{"formula": "PaOs3B", "sg": "Pm-3m", "case": "gap: HSE06, wavelength: 365, period: 100, width: 30, height: 150", "xc": "Meep, on r2SCAN", "wire-grid extinction ratio at 365 nm [dB]": 51.9, "wire-grid transmittance at 365 nm [%]": 56}